Relaxed structures from a DFT study of Bi on Si's site in Si2N2O (Cmc21)

They can include metastable forms and reference structures, such as a clean host or a free molecule. Learned potentials proposed many of the starting structures, and made any amorphous part.

A periodic cell (BiN64O32Si63, charge -1), relaxed in DD-r2SCAN (31.1% exact exchange):
160
Lattice="-4.4162 -8.2106 -9.6588 4.4162 8.2106 -9.6588 13.2486 2.7369 0" pbc="T T T"
N 1.907 -0.682 -17.67
N 6.377 2.055 -17.648
N 11.309 2.08 -17.638
O 8.858 1.118 -17.163
O 13.267 3.886 -17.083
Si 1.59 0.817 -16.894
Si 7.3 0.812 -16.905
Si 10.422 0.829 -16.882
Si 11.695 3.576 -16.869
N 2.104 0.642 -15.289
N 2.459 -2.087 -15.245
N 6.984 0.692 -15.23
N 10.803 0.695 -15.224
N 2.503 3.394 -15.235
N 6.36 3.446 -15.246
N 11.304 3.439 -15.213
O 4.529 1.601 -14.891
O 8.805 4.361 -14.917
O 0.039 -1.097 -14.782
O 8.867 -1.151 -14.724
Si 1.596 -0.796 -14.49
Si 7.313 -0.814 -14.472
Si 10.427 -0.803 -14.474
Si 2.99 1.904 -14.531
Si 6.053 1.932 -14.51
Si 7.284 4.693 -14.533
Si 10.337 4.678 -14.519
Si 11.731 1.949 -14.439
O 13.832 3.911 -13.157
N 2.119 -0.741 -12.87
N 10.486 4.908 -12.876
N 2.518 -3.465 -12.818
N 6.37 -3.419 -12.819
N 6.946 -0.665 -12.808
N 10.782 -0.674 -12.81
N 2.92 2.044 -12.818
N 11.433 2.042 -12.787
N 6.387 2.079 -12.836
N 6.997 4.823 -12.847
N 15.208 7.481 -12.803
O 0.012 -4.358 -12.312
O 4.478 -1.645 -12.259
Si 1.855 0.825 -12.264
O 8.887 1.163 -12.284
O 4.52 4.069 -12.297
O 8.742 6.842 -12.154
Si -1.56 -4.652 -12.074
Si 1.572 -4.676 -12.069
Si 2.919 -1.977 -12.073
Si 6.042 -1.916 -12.061
Si 7.325 0.846 -12.067
Si 2.997 3.583 -12.078
Si 6.048 3.597 -12.093
Si 7.216 6.341 -12.067
Si 10.27 6.356 -12.051
Si 10.473 0.866 -12.049
Bi 12.118 3.958 -11.855
N 1.94 0.704 -10.525
N -1.918 -4.823 -10.41
N 1.945 -4.818 -10.405
N 6.847 -4.8 -10.412
N 2.44 -2.067 -10.43
N 6.387 -2.062 -10.4
N 10.803 0.615 -10.378
N 6.923 0.682 -10.411
N 2.54 3.43 -10.426
N 6.344 3.399 -10.419
N 6.742 6.142 -10.441
N 10.763 6.102 -10.395
N 11.334 8.859 -10.396
N 15.158 8.883 -10.401
N 10.978 3.283 -10.115
O 0.019 -6.642 -9.891
O 4.401 -3.831 -9.889
O 8.843 -1.169 -9.884
O -0.054 -1.008 -9.929
O 4.422 1.564 -9.871
O 8.71 4.512 -9.862
O 13.26 7.019 -9.879
O 4.36 7.121 -9.9
Si -1.547 -6.32 -9.666
Si 2.83 -3.553 -9.659
Si 1.53 -0.785 -9.732
Si 7.291 -0.82 -9.655
Si 2.854 1.91 -9.694
Si 5.987 1.903 -9.659
Si 7.152 4.688 -9.65
Si 5.92 7.406 -9.661
Si 14.825 7.372 -9.66
Si 1.581 -6.32 -9.65
Si 5.972 -3.548 -9.65
Si 10.407 -0.86 -9.647
Si 11.609 1.879 -9.557
Si 11.688 7.342 -9.646
Si 16.051 10.137 -9.645
Si 10.263 4.64 -9.545
N 1.912 -0.649 -8.055
N -1.925 -6.164 -8.01
N 2.455 -3.399 -8.005
N 6.359 -3.408 -7.993
N 6.893 -0.666 -8.003
N 10.748 -0.718 -7.97
N 2.434 2.066 -8.036
N 6.366 2.06 -7.995
N 6.83 4.811 -7.985
N 11.311 7.517 -7.98
N 15.202 7.542 -7.998
N 11.378 1.967 -7.861
N 10.674 4.793 -7.891
O 0.001 -4.352 -7.496
O 4.401 -1.586 -7.529
O 8.84 1.122 -7.465
O 4.404 3.823 -7.491
O 13.203 3.901 -7.495
O 8.803 6.645 -7.454
Si 2.831 -1.884 -7.285
Si 5.966 -1.9 -7.264
Si 1.518 0.836 -7.276
Si 2.838 3.549 -7.254
Si -1.56 -4.674 -7.244
Si 1.565 -4.651 -7.247
Si 7.274 0.821 -7.236
Si 10.39 0.771 -7.188
Si 5.967 3.547 -7.232
Si 11.648 3.54 -7.22
Si 7.238 6.303 -7.236
Si 10.362 6.316 -7.192
N 2.462 -2.02 -5.615
N 6.334 -2.036 -5.614
N 1.905 0.694 -5.61
N 6.904 0.67 -5.572
N 2.49 3.417 -5.587
N 6.346 3.394 -5.573
N 10.731 0.64 -5.524
N 11.305 3.41 -5.547
N 10.763 6.181 -5.536
O -0.027 -1.149 -5.099
O 4.408 1.577 -5.065
O 8.836 4.342 -5.071
O 8.821 -1.177 -5.024
Si 1.527 -0.806 -4.858
Si 10.39 -0.876 -4.798
Si 7.254 -0.841 -4.818
Si 2.842 1.912 -4.842
Si 5.974 1.893 -4.82
Si 11.663 1.896 -4.821
Si 7.266 4.64 -4.836
Si 10.396 4.66 -4.815
N 1.872 -0.667 -3.194
N 6.866 -0.683 -3.154
N 6.35 2.034 -3.156
N 2.471 2.059 -3.178
N 11.317 2.034 -3.15
O 8.838 1.091 -2.669
O 13.231 3.889 -2.625
Si 1.546 0.832 -2.423
Si 7.272 0.8 -2.408
Si 10.402 0.786 -2.413
Si 11.673 3.544 -2.406
N 1.934 0.673 -0.765

A periodic cell (BiN64O32Si63, net moment 1 μB), relaxed in r2SCAN:
160
Lattice="-4.4423 -8.2515 -9.7119 4.4423 8.2515 -9.7119 13.327 2.7505 0" pbc="T T T"
N 1.914 -0.678 -17.741
N 6.404 2.068 -17.746
N 11.392 2.076 -17.738
O 8.905 1.145 -17.293
O 13.334 3.93 -17.191
Si 1.583 0.837 -16.974
Si 7.343 0.824 -17.004
Si 10.469 0.813 -17.013
Si 11.758 3.591 -16.979
N 2.497 -2.071 -15.316
N 10.837 0.648 -15.345
N 2.031 0.69 -15.319
N 7.036 0.698 -15.316
N 2.546 3.425 -15.309
N 11.371 3.438 -15.3
N 6.384 3.462 -15.326
O 4.551 1.563 -15.007
O 8.857 4.359 -14.993
O 0.024 -1.096 -14.861
O 8.894 -1.202 -14.823
Si 10.46 -0.854 -14.566
Si 1.596 -0.803 -14.576
Si 7.339 -0.824 -14.556
Si 3.024 1.92 -14.607
Si 6.078 1.934 -14.597
Si 11.759 1.894 -14.598
Si 7.324 4.706 -14.603
Si 10.396 4.701 -14.626
N 10.564 4.921 -12.953
N 2.496 -3.439 -12.892
N 6.373 -3.434 -12.881
N 1.992 -0.673 -12.904
N 6.958 -0.672 -12.885
N 10.789 -0.739 -12.88
N 11.434 1.918 -12.939
N 2.994 2.048 -12.883
N 6.395 2.088 -12.908
O 13.917 4.402 -12.895
N 7.058 4.836 -12.905
N 15.305 7.524 -12.873
O -0.006 -4.357 -12.391
O 4.451 -1.591 -12.381
O 8.903 1.163 -12.366
O 4.557 4.122 -12.355
O 8.823 6.865 -12.268
Si 1.883 0.907 -12.235
Si 6.088 3.617 -12.151
Si -1.575 -4.702 -12.135
Si 1.566 -4.681 -12.137
Si 2.884 -1.937 -12.145
Si 6.024 -1.916 -12.135
Si 7.328 0.842 -12.139
Si 10.468 0.783 -12.122
Si 3.03 3.616 -12.14
Bi 12.083 3.75 -12.065
Si 7.283 6.367 -12.128
Si 10.365 6.401 -12.125
N -1.93 -4.843 -10.456
N 1.938 -4.827 -10.464
N 6.919 -4.819 -10.463
N 2.48 -2.066 -10.479
N 6.381 -2.063 -10.462
N 1.972 0.708 -10.521
N 6.96 0.685 -10.468
N 2.569 3.439 -10.482
N 6.403 3.423 -10.471
N 10.846 6.147 -10.466
N 6.864 6.18 -10.471
N 11.409 8.917 -10.459
N 15.258 8.928 -10.46
N 10.84 0.638 -10.438
N 11.237 3.367 -10.162
O 0.014 -6.688 -9.953
O 4.43 -3.89 -9.965
O 8.885 -1.188 -9.956
O -0.022 -1.088 -9.994
O 13.346 7.045 -9.961
O 4.413 7.113 -9.959
O 4.464 1.572 -9.931
O 8.827 4.431 -9.936
Si 1.564 -0.801 -9.753
Si -1.558 -6.352 -9.708
Si 1.584 -6.344 -9.707
Si 2.857 -3.574 -9.716
Si 6.003 -3.573 -9.711
Si 10.454 -0.867 -9.693
Si 7.32 -0.828 -9.716
Si 2.898 1.93 -9.711
Si 6.034 1.92 -9.708
Si 7.256 4.696 -9.699
Si 5.978 7.433 -9.701
Si 11.776 7.399 -9.705
Si 14.92 7.403 -9.727
Si 16.174 10.18 -9.705
Si 11.73 1.857 -9.604
Si 10.377 4.7 -9.608
N 1.92 -0.663 -8.071
N 2.482 2.069 -8.05
N 15.283 7.558 -8.053
N -1.928 -6.193 -8.036
N 2.489 -3.419 -8.047
N 6.381 -3.428 -8.039
N 6.943 -0.67 -8.049
N 10.808 -0.713 -8.013
N 6.402 2.076 -8.034
N 6.915 4.833 -8.024
N 11.391 7.558 -8.03
N 11.432 1.997 -7.925
N 10.755 4.825 -7.945
O 0.005 -4.344 -7.555
O 4.431 -1.573 -7.564
O 8.892 1.151 -7.526
O 4.441 3.886 -7.538
O 13.297 3.93 -7.537
O 8.866 6.701 -7.52
Si -1.558 -4.686 -7.28
Si 1.575 -4.668 -7.291
Si 2.858 -1.9 -7.308
Si 6.004 -1.905 -7.309
Si 1.541 0.838 -7.296
Si 7.32 0.83 -7.28
Si 2.871 3.57 -7.285
Si 6.011 3.576 -7.274
Si 11.733 3.571 -7.255
Si 7.297 6.342 -7.276
Si 10.444 0.785 -7.228
Si 10.43 6.357 -7.238
N 2.488 -2.038 -5.63
N 6.379 -2.047 -5.645
N 1.918 0.688 -5.622
N 6.961 0.681 -5.604
N 10.794 0.655 -5.558
N 2.516 3.418 -5.609
N 6.373 3.428 -5.6
N 11.377 3.434 -5.578
N 10.802 6.212 -5.57
O -0.025 -1.168 -5.136
O 8.888 -1.194 -5.077
O 4.446 1.565 -5.103
O 8.877 4.343 -5.099
Si 1.538 -0.822 -4.87
Si 7.316 -0.838 -4.853
Si 2.874 1.903 -4.859
Si 7.305 4.67 -4.855
Si 10.463 -0.873 -4.825
Si 6.016 1.91 -4.85
Si 11.738 1.911 -4.844
Si 10.444 4.681 -4.84
N 1.876 -0.69 -3.191
N 6.932 -0.68 -3.178
N 2.509 2.039 -3.182
N 6.392 2.062 -3.176
N 11.396 2.053 -3.166
O 8.901 1.121 -2.694
O 13.311 3.933 -2.659
Si 1.55 0.825 -2.427
Si 7.327 0.822 -2.427
Si 10.471 0.799 -2.427
Si 11.745 3.575 -2.42
N 1.935 0.676 -0.754

A periodic cell (BiN64O32Si63, charge -1), relaxed in r2SCAN:
160
Lattice="-4.4423 -8.2515 -9.7119 4.4423 8.2515 -9.7119 13.327 2.7505 0" pbc="T T T"
N 1.909 -0.689 -17.762
N 6.408 2.064 -17.742
N 11.385 2.088 -17.732
O 8.91 1.141 -17.269
O 13.346 3.922 -17.18
Si 1.599 0.822 -16.984
Si 7.346 0.818 -16.998
Si 10.481 0.834 -16.976
Si 11.765 3.596 -16.96
N 2.114 0.645 -15.369
N 2.481 -2.097 -15.326
N 7.035 0.698 -15.311
N 10.86 0.697 -15.308
N 2.526 3.411 -15.313
N 6.386 3.466 -15.326
N 11.373 3.459 -15.293
O 4.558 1.587 -14.986
O 8.852 4.364 -15.02
O 0.038 -1.106 -14.871
O 8.918 -1.176 -14.814
Si 1.605 -0.804 -14.57
Si 7.358 -0.819 -14.551
Si 10.486 -0.811 -14.553
Si 3.015 1.91 -14.606
Si 6.087 1.94 -14.59
Si 7.328 4.715 -14.613
Si 10.387 4.701 -14.601
Si 11.797 1.955 -14.52
O 13.93 3.996 -13.225
N 2.537 -3.482 -12.886
N 6.396 -3.438 -12.885
N 2.108 -0.74 -12.933
N 6.992 -0.669 -12.877
N 10.834 -0.684 -12.877
N 2.969 2.048 -12.88
N 11.503 2.039 -12.86
N 6.418 2.09 -12.905
N 7.049 4.846 -12.915
N 10.51 4.931 -12.947
N 15.293 7.513 -12.869
O 0.01 -4.363 -12.388
O 8.937 1.183 -12.358
O 4.55 4.114 -12.371
O 4.499 -1.629 -12.344
Si 1.868 0.842 -12.325
Si 6.084 3.618 -12.159
O 8.79 6.906 -12.224
Si -1.568 -4.676 -12.139
Si 1.579 -4.697 -12.135
Si 2.933 -1.98 -12.141
Si 6.07 -1.923 -12.128
Si 7.368 0.852 -12.133
Si 10.531 0.867 -12.114
Si 3.023 3.602 -12.143
Si 7.261 6.376 -12.131
Si 10.323 6.391 -12.119
Bi 12.187 3.985 -11.932
N 1.946 0.712 -10.576
N -1.923 -4.846 -10.463
N 1.948 -4.839 -10.46
N 6.898 -4.822 -10.466
N 2.467 -2.074 -10.484
N 6.412 -2.069 -10.455
N 6.97 0.687 -10.465
N 2.565 3.448 -10.48
N 6.375 3.418 -10.474
N 10.82 6.133 -10.451
N 6.795 6.174 -10.492
N 11.408 8.904 -10.452
N 15.24 8.929 -10.455
N 10.858 0.62 -10.431
N 11.069 3.304 -10.158
O 0.018 -6.693 -9.954
O 4.428 -3.871 -9.952
O -0.048 -1.041 -9.989
O 4.386 7.135 -9.964
O 8.894 -1.194 -9.949
O 4.45 1.554 -9.929
O 8.767 4.506 -9.929
O 13.339 7.035 -9.943
Si 1.541 -0.791 -9.783
Si -1.555 -6.353 -9.717
Si 1.588 -6.353 -9.702
Si 2.85 -3.572 -9.711
Si 6.006 -3.568 -9.703
Si 10.465 -0.867 -9.698
Si 7.334 -0.826 -9.709
Si 2.875 1.919 -9.741
Si 6.022 1.911 -9.711
Si 7.201 4.707 -9.702
Si 5.954 7.439 -9.712
Si 11.759 7.377 -9.7
Si 14.912 7.406 -9.714
Si 16.149 10.186 -9.697
Si 11.687 1.882 -9.605
Si 10.328 4.66 -9.596
N -1.929 -6.198 -8.051
N 1.918 -0.654 -8.095
N 2.457 2.075 -8.073
N 2.476 -3.417 -8.046
N 6.391 -3.426 -8.036
N 6.942 -0.67 -8.046
N 10.802 -0.726 -8.01
N 6.398 2.068 -8.036
N 6.883 4.832 -8.026
N 11.385 7.552 -8.021
N 15.284 7.576 -8.04
N 11.457 1.971 -7.898
N 10.729 4.815 -7.929
O 4.427 -1.578 -7.58
O -0.001 -4.357 -7.547
O 8.894 1.146 -7.514
O 4.431 3.862 -7.54
O 13.281 3.936 -7.544
O 8.856 6.697 -7.504
Si -1.568 -4.697 -7.282
Si 1.571 -4.672 -7.287
Si 2.851 -1.891 -7.323
Si 6.001 -1.907 -7.305
Si 1.526 0.842 -7.314
Si 7.32 0.827 -7.275
Si 2.858 3.569 -7.292
Si 6.001 3.566 -7.271
Si 11.718 3.558 -7.259
Si 7.284 6.335 -7.276
Si 10.45 0.775 -7.225
Si 10.422 6.349 -7.23
N 2.484 -2.027 -5.642
N 6.363 -2.044 -5.644
N 1.907 0.699 -5.636
N 6.953 0.675 -5.6
N 2.513 3.435 -5.613
N 6.376 3.413 -5.6
N 11.379 3.428 -5.574
N 10.819 6.214 -5.562
N 10.786 0.643 -5.549
O -0.029 -1.174 -5.136
O 8.873 -1.2 -5.06
O 4.434 1.567 -5.102
O 8.887 4.345 -5.107
Si 1.532 -0.812 -4.883
Si 2.861 1.918 -4.867
Si 7.311 4.66 -4.861
Si 10.45 -0.885 -4.822
Si 7.298 -0.848 -4.845
Si 6.008 1.9 -4.846
Si 11.733 1.902 -4.846
Si 10.455 4.681 -4.841
N 1.871 -0.674 -3.207
N 6.912 -0.691 -3.169
N 6.381 2.042 -3.171
N 11.391 2.042 -3.164
N 2.493 2.064 -3.191
O 8.891 1.109 -2.693
O 13.307 3.928 -2.649
Si 1.552 0.837 -2.435
Si 7.317 0.804 -2.421
Si 10.462 0.789 -2.425
Si 11.743 3.563 -2.419
N 1.936 0.677 -0.765
